Task: estimate the r2SCAN+rVV10 result for isolated Mo(ads) at step B (triangular microfacet) of Cu(111) (remark: this method missed its lab check on metal adatoms; one such structure, met by chance).
Answer: adsorption energy from the free atom, once it has entered or rearranged the surface -3.507 eV